Relaxed structures from a DFT study of these cases:
- an O vacancy with added H near the interface of Al-doped HfO2/SiO2 on Si(001)
- an O vacancy near the interface of Al-doped HfO2/SiO2 on Si(001)

They can include metastable forms and reference structures, such as a clean host or a free molecule. Learned potentials proposed many of the starting structures, and made any amorphous part.

A periodic cell (Al4H5Hf30O130Si122, net moment 1 μB), relaxed in HSE06:
291
Lattice="10.8885 0 0 0 10.8885 0 1.0586 -0.7859 38.2747" pbc="T T T"
O 0.197 5.351 -0.002
O 8.325 8.02 -0.002
O 2.992 2.8 0.157
Si 9.415 9.186 0.293
Si 1.98 1.553 0.413
Si 9.97 4.242 0.482
Si 1.238 6.489 0.541
Si 6.474 0.757 0.58
Si 7.269 6.92 0.566
Si 4.119 3.846 0.673
Si 4.826 9.931 0.663
Si 0.245 2.603 1.68
Si 0.118 8.128 1.744
Si 8.335 10.767 1.703
Si 3.01 -0.037 1.8
Si 5.704 8.12 1.839
Si 5.656 2.577 1.86
Si 2.888 5.422 1.853
Si 8.427 5.362 1.851
Si 9.732 1.267 3.034
Si 7.035 3.987 3.142
Si 1.565 9.469 3.06
Si 1.552 3.974 3.154
Si 4.287 6.778 3.152
Si 9.73 6.766 3.208
Si 7.073 9.431 3.215
Si 4.277 1.298 3.263
Si 0.209 -0.064 4.435
Si 5.674 -0.085 4.539
Si 8.409 2.633 4.465
Si 0.214 5.366 4.505
Si 5.657 5.377 4.474
Si 2.912 8.133 4.481
Si 2.909 2.669 4.56
Si 8.386 8.086 4.585
Si 1.579 6.742 5.84
Si 1.54 1.285 5.864
Si 7.038 1.303 5.85
Si 4.301 4.038 5.856
Si 9.732 4.011 5.857
Si 6.995 6.721 5.889
Si 4.277 9.461 5.875
Si 9.768 9.477 5.853
Si 2.916 -0.06 7.227
Si 8.393 -0.058 7.194
Si 5.661 2.666 7.196
Si 11.086 2.658 7.223
Si 2.947 5.4 7.198
Si 8.37 5.363 7.231
Si 0.216 8.098 7.199
Si 5.631 8.094 7.231
Si 1.586 4.038 8.546
Si 7.017 9.485 8.547
Si 4.297 1.315 8.568
Si 9.724 1.29 8.572
Si 7 4.009 8.582
Si 4.275 6.738 8.591
Si 9.736 6.754 8.575
Si 1.549 9.454 8.57
Si 11.067 -0.081 9.924
Si 5.674 -0.04 9.923
Si 8.353 2.632 9.919
Si 2.929 2.68 9.918
Si 5.642 5.377 9.932
Si 11.13 5.397 9.912
Si 2.906 8.106 9.92
Si 8.361 8.134 9.917
Si 1.555 1.29 11.235
Si 9.753 3.998 11.198
Si 4.282 9.476 11.226
Si 7.024 1.299 11.342
Si 4.291 4.022 11.305
Si 1.57 6.768 11.319
Si 6.986 6.781 11.256
Si 9.69 9.49 11.324
Si 8.418 5.4 12.49
Si 2.95 -0.039 12.569
Si 11.053 2.612 12.579
Si 5.586 8.13 12.62
Si 5.658 2.675 12.679
Si 2.962 5.411 12.663
Si 11.067 8.138 12.659
Si 8.345 -0.063 12.761
Si 1.547 3.996 13.863
Si 7.052 4.136 13.898
Si 9.688 6.737 13.947
Si 1.579 9.523 13.947
Si 4.287 1.284 14.002
Si 9.728 1.325 14.103
Si 4.299 6.761 14.087
Si 6.902 9.453 14.064
Si 7.878 7.629 15.139
Si 2.736 2.524 15.221
Si 10.882 5.127 15.168
Si 6.219 5.906 15.201
Si 0.582 0.258 15.321
Si 8.578 3.041 15.27
Si 3.03 8.321 15.334
Si 5.258 10.539 15.415
O 1.637 1.424 15.746
O 9.756 4.083 15.716
O 4.147 9.406 15.818
H 3.346 3.186 16.399
O 0.8 5.639 16.478
H 8.233 7.951 16.538
O 7.791 2.682 16.655
O 2.258 7.785 16.674
O 5.679 0.282 16.845
O 6.117 5.432 16.768
O 11.15 10.451 16.767
Si 1.173 6.864 17.442
O 9.695 1.429 17.811
O 10.699 7.645 17.804
Si 10.503 0.088 18.14
Si 8.285 2.146 18.096
O 4.029 5.147 18.23
Si 5.578 5.591 18.268
Si 5.992 0.116 18.43
O 7.204 1.148 18.702
O 6.512 9.51 18.711
O 9.522 9.817 18.673
O 1.764 6.293 18.825
O 5.712 7.094 18.817
O 8.276 7.583 18.966
Si 9.745 8.239 18.954
O 8.527 3.282 19.218
O 0.653 0.425 19.348
O 6.345 4.633 19.303
O 4.791 0.478 19.431
Si 2.908 5.302 19.372
Si 6.802 8.11 19.43
H 2.888 9.094 19.419
O 2.266 3.844 19.708
Si 7.554 4.104 20.205
O 10.432 8.081 20.404
O 3.563 5.921 20.716
O 8.476 5.315 20.799
Si 11.128 0.762 20.877
O 9.5 0.985 20.954
O 6.743 8.178 21.041
Si 2.239 3.105 21.143
O 6.822 0.211 21.319
O 0.93 2.148 21.34
Hf 4.833 0.725 21.402
O 3.55 2.256 21.449
O 6.908 3.253 21.438
Si 8.283 0.461 21.853
O 0.609 10.412 21.853
Si 9.073 5.684 22.242
O 1.878 7.908 22.196
Hf 10.858 8.585 22.218
O 3.822 10.184 22.211
O 2.072 4.29 22.268
O 10.624 5.436 22.525
Hf 2.956 6.33 22.522
Al 7.587 8.48 22.487
O 8.811 9.865 22.511
O 8.94 7.301 22.637
O 8.104 1.332 23.232
O 8.15 4.808 23.282
O 5.282 1.544 23.398
Hf 6.787 2.957 23.401
O 4.167 7.561 23.506
Al 0.821 4.454 23.57
Hf 2.884 9.346 23.659
O 6.928 8.886 24.072
O 0.762 8.785 24.241
O 5.135 3.832 24.338
O 1.868 5.773 24.277
O 10.382 3.762 24.601
Hf 8.52 -0.289 24.68
O 2.683 0.366 24.671
O 10.281 0.589 24.677
O 2.007 3.19 24.674
Hf 3.844 2.149 24.78
Hf 5.536 7.847 25.238
Hf 8.731 5.042 25.253
O 6.917 6.124 25.301
O 7.519 3.368 25.379
O 3.939 9.206 25.431
Hf 11.21 2.082 25.462
O 10.171 6.274 25.798
O 7.579 0.8 25.896
O 4.29 6.2 25.922
Hf 11.015 8.123 26.027
O 9.277 9.271 26.033
Hf 2.466 5.157 26.082
Hf 5.701 4.688 26.156
O 4.45 1.243 26.475
O 3.855 3.713 26.63
Hf 2.983 -0.258 26.723
O 1.612 1.439 26.862
O 1.526 6.747 27.015
O 6.253 8.437 27.019
O 1.432 9.285 27.122
Hf 8.066 2.208 27.202
O 10.08 2.195 27.189
O 0.954 4.234 27.153
O 8.663 4.601 27.355
O 6.251 3.199 27.595
O 6.098 5.803 27.919
O 10.018 7.655 27.885
Hf 10.408 5.624 28.005
Hf 8.73 9.249 28.047
O 3.82 9.044 28.234
Hf 4.43 2.339 28.341
O 7.942 0.322 28.355
Hf 0.982 2.572 28.515
O 3.091 0.723 28.621
Hf 5.604 7.638 28.737
Hf 2.027 7.939 28.663
O 3.605 6.575 29.029
O 2.776 3.356 29.118
O 10.218 9.987 29.075
Hf 7.096 4.664 29.203
O 7.637 8.217 29.336
O 7.948 2.777 29.439
O 5.42 0.892 29.509
O 10.825 4.051 29.483
O 11.656 6.536 29.609
O 5.211 3.849 29.833
O 8.913 5.728 29.771
Hf 3.85 -0.604 29.939
Hf 7.401 1.023 30.101
O 1.868 9.434 30.14
Hf 3.596 4.984 30.232
O 0.84 1.494 30.315
O 6.453 6.283 30.453
O 5.052 8.647 30.487
Al 8.083 7.065 30.739
Hf 10.954 -0.436 30.776
Hf 10.931 5.319 31.051
O 8.914 0.156 31.162
O 1.971 4.819 31.464
O 3.82 -0.104 31.828
O 6.56 0.279 31.849
O 4.042 6.113 31.824
Al 1.224 2.185 31.931
O 9.478 6.603 32.035
O 7.489 8.223 32.003
O 10.107 9.144 32.24
Hf 5.44 7.59 32.27
O 10.883 3.448 32.381
O 0.932 7.034 32.538
Si 5.152 -0.021 32.693
O 11.469 0.647 32.651
O 2.767 2.459 32.657
Hf 7.97 9.993 32.766
Si 10.385 7.68 32.905
O 7.293 3.435 33.166
O 6.281 6.029 33.225
Hf 2.556 6.003 33.265
O 5.683 9.446 33.26
O 3.531 7.975 33.377
O 5.118 1.358 33.506
O 9.172 1.414 33.625
O 4.702 3.9 33.554
Si 3.951 2.465 33.733
Si 6.2 4.539 33.771
Si 10.961 3.705 34.048
Si 10.694 0.928 34.055
Si 8.307 2.714 34.233
O 1.069 4.906 34.227
O 10.117 7.963 34.499
O 9.431 3.842 34.588
O 3.502 -0.467 34.689
O 7.619 -0.474 34.692
O 11.423 2.242 34.662
Si 3.216 8.835 34.729
O 10.674 -0.366 34.994
O 3.475 5.844 35.017
O 1.631 8.617 34.988
O 3.513 2.091 35.259
O 6.621 4.569 35.315
O 7.505 2.041 35.449
Si 11.022 8.986 35.44
Si 7.088 0.514 35.86
Si 3.894 0.62 35.864
O 4.04 8.198 35.957
O 5.482 0.459 36.164
Si 3.909 6.622 36.341
Si 6.383 4.947 36.843
O 5.318 6.145 36.956
O 10.864 8.876 37.031
O 2.927 0.242 37.12
O 7.85 0.218 37.254
H 10.373 2.908 37.541
O 7.763 5.424 37.492
O 2.814 6.495 37.503
H 5.6 8.829 37.523
O 5.856 3.636 37.593

A periodic cell (Al4H5Hf30O130Si122, charge -1), relaxed in HSE06:
291
Lattice="10.8885 0 0 0 10.8885 0 1.0586 -0.7859 38.2747" pbc="T T T"
O 0.222 5.359 -0.002
O 8.349 8.021 0.005
O 3.01 2.803 0.165
Si 9.437 9.193 0.275
Si 2.003 1.552 0.416
Si 9.995 4.248 0.474
Si 1.263 6.501 0.528
Si 6.497 0.762 0.56
Si 7.288 6.925 0.565
Si 4.145 3.85 0.655
Si 4.847 9.936 0.652
Si 0.273 2.614 1.675
Si 0.145 8.141 1.729
Si 8.361 10.777 1.686
Si 3.042 -0.028 1.803
Si 5.685 2.584 1.844
Si 2.919 5.433 1.834
Si 8.456 5.371 1.845
Si 5.731 8.134 1.835
Si 9.757 1.278 3.019
Si 1.593 9.478 3.049
Si 1.585 3.989 3.141
Si 7.063 3.995 3.129
Si 4.315 6.789 3.139
Si 9.762 6.78 3.196
Si 7.104 9.446 3.204
Si 4.312 1.311 3.256
Si 0.24 -0.047 4.417
Si 5.711 -0.068 4.53
Si 8.443 2.646 4.453
Si 2.944 2.686 4.547
Si 0.25 5.384 4.491
Si 5.691 5.391 4.459
Si 2.945 8.146 4.468
Si 8.421 8.103 4.572
Si 1.572 1.3 5.846
Si 7.075 1.319 5.84
Si 9.768 4.028 5.84
Si 4.337 4.056 5.842
Si 1.615 6.76 5.828
Si 9.804 9.497 5.837
Si 7.029 6.737 5.872
Si 4.312 9.477 5.86
Si 2.953 -0.04 7.209
Si 8.433 -0.039 7.182
Si 0.236 2.677 7.205
Si 5.702 2.688 7.18
Si 2.988 5.422 7.183
Si 8.409 5.384 7.213
Si 0.257 8.126 7.181
Si 5.67 8.113 7.215
Si 4.336 1.338 8.544
Si 1.63 4.057 8.525
Si 9.777 6.783 8.547
Si 7.058 9.503 8.532
Si 9.763 1.314 8.556
Si 7.039 4.033 8.566
Si 4.317 6.759 8.577
Si 1.593 9.475 8.558
Si 5.709 -0.018 9.896
Si 11.117 -0.048 9.904
Si 2.985 2.711 9.899
Si 8.392 2.658 9.903
Si 0.288 5.431 9.875
Si 5.686 5.404 9.92
Si 2.953 8.127 9.912
Si 8.405 8.153 9.9
Si 1.612 1.325 11.21
Si 9.795 4.047 11.154
Si 7.032 6.802 11.248
Si 4.332 9.5 11.213
Si 7.045 1.326 11.316
Si 4.342 4.052 11.3
Si 1.621 6.774 11.302
Si 9.739 9.517 11.293
Si 3.004 -0.006 12.548
Si 11.118 2.689 12.517
Si 8.46 5.414 12.48
Si 5.644 8.16 12.613
Si 11.117 8.155 12.617
Si 8.378 -0.033 12.709
Si 5.702 2.705 12.683
Si 3.02 5.435 12.671
Si 1.601 4.021 13.876
Si 7.115 4.147 13.917
Si 9.731 6.772 13.91
Si 1.631 9.534 13.895
Si 4.325 1.314 14.005
Si 9.763 1.407 13.97
Si 6.968 9.487 14.049
Si 4.364 6.794 14.09
Si 7.942 7.664 15.133
Si 0.523 0.264 15.165
Si 2.722 2.485 15.242
Si 10.943 5.2 15.15
Si 6.292 5.929 15.203
Si 8.678 3.063 15.281
Si 3.102 8.382 15.314
Si 5.345 -0.296 15.408
O 1.617 1.356 15.708
O 9.837 4.136 15.689
O 4.219 9.468 15.788
O 0.821 5.78 16.448
H 3.293 3.114 16.456
H 8.32 7.97 16.53
O 10.783 10.473 16.497
O 8.021 2.624 16.696
O 2.334 7.88 16.658
O 5.806 0.332 16.82
O 6.233 5.414 16.756
Si 1.236 6.978 17.435
O 10.817 7.823 17.825
Si 10.754 0.158 18.023
O 10.012 1.588 18.029
Si 8.506 2.143 18.171
O 4.095 5.362 18.158
Si 5.679 5.598 18.258
Si 6.141 0.15 18.411
H 1.223 0.274 18.557
O 7.468 1.037 18.651
O 6.536 9.507 18.677
O 1.814 6.388 18.802
O 5.954 7.062 18.826
O 9.857 10.008 18.874
O 8.452 7.779 18.973
Si 9.93 8.4 19.043
O 8.547 3.301 19.288
O 6.302 4.529 19.279
Si 2.992 5.425 19.332
O 4.954 0.588 19.384
Si 6.945 8.163 19.442
O 2.432 3.926 19.549
Si 7.509 4.082 20.244
O 10.558 8.128 20.489
O 3.567 6.013 20.714
O 1.136 2.033 20.758
O 8.331 5.36 20.839
Si 2.349 3.114 20.941
O 6.843 8.227 21.044
O 6.909 0.266 21.302
O 9.587 1.165 21.297
O 3.678 2.315 21.308
Hf 4.91 0.771 21.382
O 6.888 3.214 21.471
Si 11.131 1.277 21.863
Si 8.303 0.495 21.99
O 0.688 -0.276 22.134
O 2.082 4.211 22.138
O 1.833 8.003 22.192
O 3.88 10.215 22.163
Si 9.052 5.625 22.262
Hf 10.843 8.77 22.299
O 10.56 5.177 22.435
Hf 2.813 6.337 22.508
Al 7.646 8.437 22.527
O 8.831 9.86 22.563
O 9 7.255 22.68
O 11.241 2.245 23.156
O 8.12 4.788 23.334
O 7.994 1.266 23.4
O 5.243 1.551 23.39
Al 0.768 4.145 23.443
Hf 6.752 2.96 23.454
O 4.073 7.543 23.467
Hf 2.873 9.4 23.583
O 6.911 8.855 24.075
O 1.742 5.68 24.169
O 0.717 8.758 24.264
O 5.109 3.817 24.36
O 2.637 0.403 24.626
Hf 8.328 -0.376 24.828
Hf 3.811 2.162 24.799
O 2.049 3.26 24.771
O 10.364 3.872 24.844
O 10.118 0.394 24.878
Hf 5.427 7.785 25.194
Hf 11.143 1.993 25.318
Hf 8.714 5.013 25.319
O 6.84 6.116 25.301
O 7.474 3.36 25.427
O 3.873 9.224 25.371
O 4.21 6.159 25.852
O 7.451 0.785 26.013
Hf 2.377 5.107 25.997
Hf 10.994 8.143 26.047
O 9.976 6.367 26.053
Hf 5.648 4.691 26.174
O 9.152 9.158 26.175
O 4.407 1.252 26.481
Hf 2.929 -0.247 26.693
O 3.818 3.729 26.672
O 1.545 1.447 26.792
O 1.541 6.798 26.894
O 6.034 8.408 26.971
O 1.369 9.358 27.084
Hf 8.039 2.23 27.248
O 10.039 2.199 27.166
O 0.933 4.316 27.281
O 8.591 4.564 27.424
O 6.204 3.215 27.637
O 6.041 5.821 27.92
Hf 10.367 5.633 28.061
O 10.368 7.808 28.143
O 3.703 9.068 28.223
Hf 8.887 9.34 28.177
Hf 4.362 2.363 28.339
O 7.929 0.317 28.415
Hf 0.889 2.547 28.461
O 3.024 0.735 28.601
Hf 1.88 7.948 28.617
Hf 5.494 7.649 28.695
O 10.334 -0.593 29.048
O 3.551 6.628 28.984
O 2.698 3.336 29.113
Hf 7.028 4.678 29.205
O 7.695 8.238 29.293
O 5.361 0.913 29.531
O 7.867 2.789 29.497
O 10.708 3.974 29.535
O 0.884 6.349 29.631
O 5.104 3.929 29.821
O 8.902 5.759 29.755
Hf 3.774 -0.597 29.915
Hf 7.339 1.023 30.126
Hf 3.442 5.006 30.151
O 1.807 9.425 30.166
O 0.871 1.55 30.353
O 6.44 6.325 30.451
O 5.032 8.679 30.454
Al 8.073 7.095 30.7
Hf 10.991 -0.357 30.819
Hf 10.888 5.239 31.066
O 8.886 0.141 31.183
O 1.928 4.692 31.528
O 3.787 -0.119 31.826
O 3.974 6.098 31.77
O 6.533 0.252 31.867
Al 1.244 2.275 31.941
O 9.476 6.604 32.02
O 7.477 8.221 31.986
Hf 5.411 7.563 32.202
O 10.123 9.143 32.234
O 10.831 3.452 32.456
O 0.936 7.001 32.549
Si 5.119 -0.062 32.688
O 11.479 0.71 32.676
O 2.761 2.442 32.739
Hf 7.965 9.973 32.751
Si 10.394 7.672 32.883
O 7.306 3.435 33.171
O 6.242 6.015 33.199
Hf 2.544 5.957 33.258
O 5.64 9.4 33.25
O 3.511 7.936 33.364
O 5.104 1.305 33.537
O 4.722 3.866 33.597
O 9.171 1.419 33.665
Si 3.965 2.437 33.775
Si 6.204 4.535 33.764
Si 10.702 0.948 34.078
Si 10.939 3.711 34.117
Si 8.299 2.712 34.255
O 1.055 4.905 34.292
O 10.123 7.96 34.485
O 3.486 -0.49 34.702
O 7.61 -0.497 34.689
O 11.402 2.251 34.739
O 9.407 3.84 34.662
Si 3.223 8.805 34.709
O 10.695 -0.37 34.99
O 3.487 5.813 35.016
O 1.643 8.591 35.005
O 3.541 2.069 35.311
O 6.655 4.599 35.306
O 7.459 2.031 35.446
Si 11.031 8.979 35.418
Si 7.082 0.493 35.847
Si 3.903 0.582 35.872
O 4.067 8.18 35.934
O 5.485 0.405 36.195
Si 3.925 6.608 36.321
Si 6.401 4.95 36.831
O 5.323 6.132 36.969
O 10.867 8.877 37.017
O 2.94 0.216 37.143
O 7.871 0.217 37.24
H 10.394 2.914 37.538
O 7.774 5.426 37.502
O 2.83 6.508 37.494
H 5.605 8.819 37.521
O 5.884 3.628 37.576

A periodic cell (Al4H4Hf30O130Si122), relaxed in r2SCAN:
290
Lattice="10.8885 0 0 0 10.8885 0 1.0586 -0.7859 38.2747" pbc="T T T"
O 2.935 2.758 0.143
Si 9.371 9.175 0.243
Si 1.93 1.503 0.402
Si 9.919 4.234 0.446
Si 6.44 0.733 0.544
Si 1.195 6.481 0.505
Si 4.07 3.811 0.625
Si 7.234 6.897 0.558
Si 4.778 9.912 0.63
Si 0.189 2.585 1.643
Si 0.069 8.117 1.71
Si 8.291 10.746 1.678
Si 5.613 2.558 1.823
Si 8.393 5.35 1.844
Si 2.846 5.401 1.807
Si 5.656 8.103 1.81
Si 2.97 10.824 1.796
Si 9.674 1.26 3.006
Si 1.508 9.453 3.042
Si 1.5 3.962 3.117
Si 6.978 3.977 3.114
Si 4.231 6.763 3.118
Si 4.233 1.289 3.243
Si 9.688 6.763 3.191
Si 7.021 9.415 3.192
Si 0.148 -0.069 4.409
Si 8.35 2.624 4.442
Si 5.598 5.368 4.449
Si 2.852 2.659 4.534
Si 0.167 5.357 4.48
Si 2.857 8.116 4.457
Si 5.624 10.792 4.519
Si 8.332 8.077 4.568
Si 1.473 1.279 5.842
Si 6.978 1.298 5.831
Si 4.237 4.035 5.835
Si 9.67 4.008 5.83
Si 1.52 6.737 5.822
Si 9.703 9.481 5.835
Si 6.931 6.715 5.868
Si 4.215 9.454 5.851
Si 2.849 -0.068 7.205
Si 8.324 -0.058 7.184
Si 5.595 2.659 7.174
Si 11.017 2.656 7.204
Si 2.882 5.397 7.184
Si 8.305 5.359 7.21
Si 5.564 8.09 7.215
Si 11.044 8.104 7.175
Si 4.218 1.318 8.545
Si 1.514 4.039 8.529
Si 9.669 6.767 8.542
Si 6.936 9.491 8.537
Si 9.648 1.298 8.561
Si 6.927 4.007 8.561
Si 4.201 6.741 8.58
Si 1.486 9.45 8.563
Si 11.007 -0.065 9.905
Si 5.568 -0.044 9.911
Si 8.267 2.635 9.915
Si 2.862 2.69 9.906
Si 5.562 5.371 9.912
Si 11.06 5.417 9.881
Si 2.831 8.097 9.933
Si 8.292 8.139 9.892
Si 1.488 1.31 11.227
Si 9.671 4.038 11.158
Si 6.905 6.782 11.216
Si 6.897 1.308 11.324
Si 4.207 4.037 11.31
Si 1.498 6.745 11.335
Si 4.184 9.483 11.252
Si 9.63 9.5 11.288
Si 11 2.693 12.528
Si 8.324 5.415 12.465
Si 2.838 -0.026 12.607
Si 5.519 8.11 12.6
Si 10.989 8.139 12.639
Si 8.248 -0.058 12.687
Si 5.538 2.68 12.702
Si 2.89 5.397 12.719
Si 9.599 1.419 13.937
Si 6.942 4.173 13.884
Si 9.584 6.763 13.913
Si 1.47 3.981 13.952
Si 6.863 9.428 14.009
Si 1.451 9.52 13.98
Si 4.16 1.302 14.062
Si 4.241 6.781 14.119
Si 11.14 0.242 15.213
Si 8.517 3.11 15.206
Si 10.797 5.214 15.16
Si 7.817 7.643 15.187
Si 6.157 5.907 15.255
Si 3.009 8.396 15.339
Si 5.277 10.554 15.342
Si 2.509 2.391 15.351
O 9.683 4.143 15.707
O 1.386 1.26 15.826
O 4.135 9.48 15.834
O 0.602 5.858 16.476
O 10.248 10.511 16.486
H 3.063 3.001 16.584
H 8.219 7.981 16.578
O 5.946 0.254 16.707
O 7.837 2.712 16.664
O 2.265 7.876 16.692
O 6.11 5.305 16.79
Si 1.12 7.025 17.447
Si 9.811 0.214 17.903
O 10.783 7.971 17.89
O 10.067 1.819 17.961
Si 8.497 2.253 18.037
O 8.073 0.57 18.139
Si 6.357 0.117 18.258
Si 5.686 5.672 18.305
O 4.101 5.901 18.267
O 6.364 9.497 18.749
O 1.642 6.401 18.817
O 6.434 6.981 18.802
O 10.293 10.209 19.113
O 5.563 1.116 19.19
O 8.6 8.256 19.243
Si 10.16 8.565 19.249
O 8.15 3.028 19.343
O 6.045 4.503 19.367
Si 2.97 5.72 19.404
O 2.706 4.144 19.595
Si 7.018 8.258 19.565
Si 7.241 3.969 20.303
O 10.85 8.162 20.627
O 1.243 2.294 20.711
O 8.237 5.129 20.821
O 3.39 6.439 20.781
Si 2.517 3.293 20.952
O 7.215 0.341 21.061
O 6.766 8.29 21.135
O 3.787 2.378 21.249
Hf 5.289 1.101 21.253
O 9.764 1.27 21.284
O 6.639 3.067 21.516
Si 11.303 1.467 21.82
Si 8.509 0.496 21.931
O 4.399 10.347 21.858
O 0.948 -0.049 22.102
O 2.282 4.362 22.186
Si 9.028 5.469 22.218
O 10.572 5.087 22.323
Hf 11.074 9.052 22.375
O 8.99 9.838 22.426
Al 7.759 8.395 22.533
O 8.821 7.028 22.603
Hf 2.981 6.51 22.694
O 2.087 8.339 22.702
O 11.383 2.385 23.144
O 8.193 4.556 23.326
O 8.121 1.196 23.356
O 5.352 1.513 23.402
Al 0.858 4.247 23.407
O 4.467 7.612 23.399
Hf 3.544 9.625 23.412
Hf 6.88 2.875 23.574
O 7.138 8.89 24.119
O 1.783 5.79 24.199
O 10.686 8.531 24.213
O 5.229 3.792 24.387
O 2.88 0.391 24.494
Hf 8.584 -0.432 24.828
O 10.354 0.408 24.773
Hf 3.912 2.193 24.811
O 2.176 3.332 24.762
O 10.492 3.97 24.847
Hf 5.678 7.784 25.237
Hf 11.257 2.062 25.3
Hf 8.802 4.989 25.347
O 6.975 6.088 25.29
O 4.229 9.322 25.332
O 7.56 3.342 25.494
O 4.316 6.177 25.805
O 7.682 0.79 25.954
Hf 2.463 5.107 26.016
Hf 10.956 8.125 26.098
Hf 5.74 4.685 26.204
O 9.94 6.379 26.211
O 9.228 9.258 26.381
O 4.535 1.273 26.477
Hf 3.094 -0.285 26.649
O 1.704 1.429 26.676
O 3.918 3.755 26.693
O 1.541 6.727 26.92
O 1.535 9.304 26.9
O 6.201 8.389 27.028
O 10.15 2.147 27.125
Hf 8.149 2.207 27.276
O 1.024 4.238 27.256
O 8.715 4.476 27.442
O 6.297 3.196 27.672
O 6.168 5.816 27.908
Hf 10.512 5.569 28.081
O 3.799 9.076 28.18
Hf 4.443 2.363 28.346
O 10.569 7.883 28.277
Hf 9.063 9.434 28.346
O 7.981 0.343 28.434
Hf 0.984 2.425 28.447
O 3.078 0.719 28.558
Hf 1.972 7.934 28.587
Hf 5.599 7.627 28.723
O 3.648 6.625 28.92
O 10.547 -0.342 28.992
O 2.754 3.298 29.061
Hf 7.096 4.656 29.233
O 7.838 8.264 29.374
O 10.788 3.893 29.508
O 5.419 0.914 29.553
O 7.933 2.792 29.591
O 1.084 6.222 29.648
O 5.118 3.97 29.792
O 9.018 5.732 29.769
Hf 3.843 -0.598 29.901
Hf 3.404 4.997 30.096
O 1.89 9.406 30.137
Hf 7.393 1.016 30.171
O 1.031 1.584 30.369
O 6.524 6.317 30.444
O 5.08 8.661 30.456
Al 8.154 7.085 30.738
Hf 11.131 -0.311 30.833
O 8.969 0.057 31.127
Hf 10.896 5.175 31.06
O 1.944 4.423 31.512
O 3.942 6.056 31.724
O 3.853 -0.11 31.802
O 6.611 0.19 31.907
Al 1.345 2.464 31.902
O 9.511 6.575 32.016
O 7.512 8.201 32.041
Hf 5.408 7.549 32.214
O 10.262 9.095 32.179
O 10.78 3.481 32.475
O 0.979 6.855 32.522
O 11.495 0.78 32.631
Si 5.166 -0.094 32.706
O 2.778 2.348 32.839
Hf 8.082 9.937 32.761
Si 10.473 7.623 32.855
O 7.29 3.408 33.16
O 6.22 5.988 33.179
Hf 2.598 5.837 33.287
O 5.583 9.343 33.276
O 3.496 7.857 33.359
O 5.16 1.274 33.561
O 9.159 1.386 33.629
O 4.703 3.848 33.599
Si 4.002 2.389 33.827
Si 6.193 4.51 33.758
Si 10.715 0.946 34.034
Si 10.909 3.699 34.147
Si 8.28 2.671 34.244
O 1.075 4.855 34.331
O 10.139 7.927 34.441
O 7.621 -0.55 34.677
O 3.462 -0.521 34.683
O 9.371 3.81 34.684
Si 3.221 8.766 34.69
O 11.373 2.235 34.757
O 10.695 -0.402 34.914
O 3.516 5.761 35.041
O 1.641 8.547 34.999
O 6.629 4.589 35.301
O 3.597 2.031 35.369
O 7.428 1.983 35.425
Si 11.027 8.958 35.389
Si 7.072 0.438 35.834
Si 3.896 0.515 35.887
O 4.07 8.151 35.92
O 5.48 0.309 36.201
Si 3.919 6.59 36.343
Si 6.362 4.903 36.833
O 5.306 6.107 37.014
O 10.817 8.865 36.986
O 2.905 0.135 37.134
O 7.866 0.176 37.23
H 10.3 2.91 37.514
O 5.807 3.568 37.532
O 7.743 5.342 37.515
O 2.787 6.504 37.484
H 5.538 8.797 37.499
O 1.205 4.562 38.233
O 9.333 7.22 38.242
